First-principles data

## 2H-TaTe2 (space group P63/mmc, hexagonal)
r2SCAN+rVV10 results
E_form: -0.40 eV per atom

## AgCuSiTe3 (space group Cc, monoclinic)
r²SCAN results
E_form: -0.10 eV per atom

## SbAs (space group P63mc, hexagonal)
r2SCAN+D4 results
E_form: 0.01 eV per atom

## Al3Ge10P3 (space group Pmm2, orthorhombic)
r2SCAN+rVV10 results
E_form: -0.22 eV per atom

## AcScO3 (space group R-3c, rhombohedral)
r2SCANh results
E_form: -3.85 eV per atom

## ordered Mg0.5Cd0.5Te (space group P-4m2, tetragonal)
HSEsol results
E_form: -0.78 eV per atom

## CdSiAs2 (space group Pmc21, orthorhombic)
HSEsol results
E_form: -0.14 eV per atom
expt.: CdSiAs2 (I-42d): formation enthalpy = -74.5 kJ/mol

## Ba3CaAlO4(AsO4) (space group Pc, monoclinic)
r²SCAN results
E_form: -2.83 eV per atom

## CsFe4Se4 (space group Amm2, orthorhombic)
r²SCAN results
E_form: -0.63 eV per atom

## MgZn2Al2Ge2 (space group P-3m1)
GGA-PBEsol results
E_form: -0.05 eV per atom

## Mn5FeGa2 (space group P-4m2, tetragonal)
r²SCAN results
E_form: -0.14 eV per atom

## Y4Mg3In14Sn3N24 (space group P3, trigonal)
HSEsol results
E_form: -0.40 eV per atom